Simulation summary

According to transition-state theory on rev-vdW-DF2//r2SCAN+rVV10, the reaction O-H* + Mo(PhEt)2 → O-Mo(PhEt)(PhEt·H)* (Mo(PhEt)2 = bis(ethylbenzene)molybdenum) at a full inhibitor layer of acetic acid (bound by AcOH + OH* → C2H3O2* + H2O; 3.4 per nm²) on amorphous SiO2 with 4.1 OH per nm² (1.45 nm² cell, gas at 10 Pa) (remark: not checked against measurements; a spectator ligand has slipped on or left its metal; one patch of a glass that a learned potential made; the product can fall back, so it assumes a further step that takes 1 s; the slab has a lower form; with estimated vibrations) has a lg(r_net / s⁻¹) per site, competing pathways excluded, T = 150 °C of -34.1, a lg(r_net / s⁻¹) per site, competing pathways excluded, T = 250 °C of -30.6 and a lg(r_net / s⁻¹) per site, competing pathways excluded, T = 350 °C of -28.2. According to transition-state theory on r2SCAN+rVV10, the reaction O-H* + AlMe2(OiPr) → O-AlMe2* + iPrOH (AlMe2(OiPr) = isopropoxodimethylaluminium) at a full inhibitor layer of acetylacetone (enol) (bound by Hacac + OH* → C5H7O2* + H2O; 3.6 per nm²), less one molecule per cell, on amorphous Al2O3 with 7.2 OH per nm² (1.11 nm² cell, gas at 10 Pa) (remark: not checked against measurements; from a constrained structure, not a true saddle; one patch of a glass that a learned potential made; the slab has a lower form; with estimated vibrations) has a lg(r_net / s⁻¹) per site, competing pathways excluded, T = 150 °C of 4.4, a lg(r_net / s⁻¹) per site, competing pathways excluded, T = 250 °C of 4.3 and a lg(r_net / s⁻¹) per site, competing pathways excluded, T = 350 °C of 4.1. At the transition-state theory on r2SCAN+rVV10 level, the reaction [C4H8O]* + Ru(tmm)(CO)3 → [C4H8O]Ru(tmm)(CO)2* + CO (Ru(tmm)(CO)3 = tricarbonyl(trimethylenemethane)ruthenium) at a full inhibitor layer of butanal (bound by butanal → C4H8O*; 0.9 per nm²) on a-Si3N4 with an areal density of 4.3 per nm² for NH2 and 4.3 per nm² for NH (at a gas pressure of 10 Pa, in a 1.16 nm² simulation cell) (remark: not checked against measurements; a spectator ligand has slipped on or left its metal; its edge-sharing tetrahedra may be unusually reactive; one patch of a glass that a learned potential made; the slab has a lower form; with estimated vibrations) shows a lg(r_net / s⁻¹) per site, competing pathways excluded, T = 150 °C of -27.9, a lg(r_net / s⁻¹) per site, competing pathways excluded, T = 250 °C of -22.6 and a lg(r_net / s⁻¹) per site, competing pathways excluded, T = 350 °C of -19.0. At the transition-state theory on rev-vdW-DF2//r2SCAN+rVV10 level, the reaction Ru(C6H6)(chd) → C12H13Ru* + H* (by C-H scission; Ru(C6H6)(chd) = (benzene)(1,3-cyclohexadiene)ruthenium) on clean Ru(0001) surface (at a gas pressure of 10 Pa, in a 1.01 nm² simulation cell) (remark: this method missed its lab check on sticking probabilities; assumes that the H is carried off; crowded by its periodic images; the adsorbed molecule has a nearly broken bond) shows a lg(r_net / s⁻¹) per site, competing pathways excluded, T = 150 °C of 4.2, a lg(r_net / s⁻¹) per site, competing pathways excluded, T = 250 °C of 4.2, a lg(r_net / s⁻¹) per site, competing pathways excluded, T = 350 °C of 4.1 and a lg(r_net / s⁻¹) per site, competing pathways excluded, T = 450 °C of 4.1. According to transition-state theory on optB88-vdW//r2SCAN+rVV10, the reaction Ru(EtCp)2 → C14H17Ru* + H* (by C-H scission; Ru(EtCp)2 = bis(ethylcyclopentadienyl)ruthenium) at a full inhibitor layer of trimethoxy(propyl)silane (bound by Si(nPr)(OMe)3 → SiC5H13O2* + CH2O* + ½ H2; 2.0 per nm²) on clean W(110) surface (at a gas pressure of 10 Pa, in a 1.48 nm² simulation cell) (remark: not checked against measurements; assumes that the H is carried off; the inhibitors move aside, over an unknown barrier; with estimated vibrations) has a lg(r_net / s⁻¹) per site, competing pathways excluded, T = 150 °C of -2.0, a lg(r_net / s⁻¹) per site, competing pathways excluded, T = 250 °C of -1.8 and a lg(r_net / s⁻¹) per site, competing pathways excluded, T = 350 °C of -1.7.